Simulation summary

Within optB88-vdW//rev-vdW-DF2, the dissociative step H2* → 2 H* on the Ru(10-15) slab precovered to 2.4 Me-amd nm⁻² (1.69 nm² cell, Me-amd: N,N'-dimethylacetamidinate) (remark: not checked against measurements; an adsorbed state may be short-lived; it may split as it lands) is found to have a reaction energy for separately adsorbed reactants and products of -0.70 eV. SiH3N(CH3)2 adsorbed on a silicon-terminated NbSi2(10-12) slab precovered with 16.9 niobium atoms per nm² (1.53 nm² cell) was studied in optB88-vdW//rev-vdW-DF2 (remark: the same calculation in rev-vdW-DF2 missed its lab check on clean surfaces; the surface itself rearranges; the layer rearranges into a lower form than its reference; an adsorbed state may be short-lived; it may split as it lands; the layer is metastable), where its adsorption energy E_ads (negative = bound) equals -3.12 eV. Al on Mg's site next to Ti on Mg's site in MgO (Fm-3m) (charge 0, spin 3/2, about C2v symmetry, nucleus: Ti with 6 O at 2.23 to 2.24 Å, part of the defect and with the most spin) was studied in r²SCAN on HSE06 geometries (remark: transition-metal guests' couplings missed their lab check; the orbital term is left out, and may be large; in a test radical the isotropic part was over 25% off the all-electron value), where its ⁴⁷Ti anisotropic hyperfine coupling b (A∥ = a + 2b) equals -1.30 MHz. Within PBEsol on rescaled r²SCAN geometries, a free-standing 1.22 nm diameter [0001] nanowire of Cu2Al3 (P-3m1) (40 atoms per repeat, as Al24Cu16) (remark: not checked against measurements) is found to have a formation energy per atom relative to the parent bulk crystal at 0 K of 0.398 eV/atom and an excess energy per unit nominal surface area at 0 K of 1.34 J m⁻². Within RPBE on r²SCAN geometries, a Zn substitutional on Si (ZnSi) in Ti3SiC2 (P6_3/mmc) (remark: not checked against measurements) is found to have a Zn impurity formation energy, referenced to bulk Zn and bulk Si of 0.67 eV. The band of the rock of CH3 bonded to C (mixed with the rock of CH2 bonded to C and N; the highest in wavenumber of 3 such; one mode per cell) at the reacting site after the step O-H* + SiMe3(NEt2) → O-SiMe2(NEt2)* + CH4 on α-cristobalite SiO2(101) with 4.9 single silanols per nm² (1.6 nm² cell) was studied in rev-vdW-DF2 (remark: such values missed their lab check in r2SCAN+rVV10; the product may have lower forms), where its harmonic frequency equals 1172 cm-1. the dissociation of adsorbed SiBr3CH3 into adsorbed SiBr3 and CH3 on Si-terminated ZrSi2(021) (lattice parameters c < a < b) was studied in harmonic transition-state theory on RPBE//rev-vdW-DF2 (remark: only an estimate, as no saddle converged; further bonds break past the saddle), where its common logarithm of the rate constant of the back reaction in s⁻¹ per site, at 300 °C and unit coverages equals -8.9 and its log10 γ at 300 °C, γ = reaction probability per gas-surface collision equals -22.8. w-AlN:Y with Y at 25% of cation sites, located in every other (0001) cation plane (stress-free, Al36Y12N48 cell, uniform polarization reversal through the layered hexagonal structure) was studied in r2SCAN meta-GGA, where its half the switched polarization along c equals 116.7 μC/cm². The reaction Zr(CO)* + 4 F* → Zr vacancy + ZrF4(CO)(g) at a top Zr atom (originally bonded to 6 F; already out on the surface, 6.4 Å from its lattice site) on fluorinated monoclinic ZrO2(-111) surface at a F coverage of 18.0 nm⁻² (in a rebuilt form of the surface, 1.33 nm² cell) was studied in ωB97M-V//r²SCAN+rVV10 (remark: not checked against measurements; a state may be metastable; the surface has many rebuilt forms, and lower ones may exist; the surface is metastable, as it has a lower form), where its energy to desorb the etch product equals 2.81 eV. The As–H complex (As_Si–H_i) in 4H-SiC (on the quasi-cubic site of Si, net spin 1 μB at charge +1 and 0 μB at charge 0, in a metastable form at charge +1) was studied in HSE06 + one-dimensional multiphonon theory (remark: one charge is never the lowest (negative U); other routes probably dominate; such values missed their lab check badly, and real capture can be far faster), where its electron trapping cross-section at 300 K, direct multiphonon mechanism, trap charge +1 before capture equals 9.7e-23 cm², its electron trapping cross-section at 150 K, direct multiphonon mechanism, trap charge +1 before capture equals 6.2e-23 cm², its electron trapping cross-section at 450 K, direct multiphonon mechanism, trap charge +1 before capture equals 3.7e-22 cm², its electron capture coefficient Cn at 300 K by direct multiphonon capture, initial charge state +1 equals 1.9e-15 cm³/s and its apparent activation energy for thermally activated electron capture, from σn(T) near 300 K, capture at charge +1 equals 0.06 eV. the reaction Al(CH2CHCH2)(CH3)* → Al(CH3)* + CH2CHCH2* on Al-terminated NiAl(100) was studied in optB88-vdW//rev-vdW-DF2 (remark: the same calculation in rev-vdW-DF2 missed its lab check), where its reaction barrier measured from the adsorbed reactant equals 0.10 eV. Within r²SCAN+rVV10, wurtzite Al0.67Sc0.33N with substitutional Si (2.08% of cations) and substitutional C (2.08% of anions) (stress-free, one quasi-random Al31Sc16SiCN47 cell, uniform polarization reversal through the layered hexagonal structure) is found to have a mean anion displacement between the two polarization states, relative to the cations of 1.038 Å and an effective charge per anion over the polarization reversal path of -3.04 e.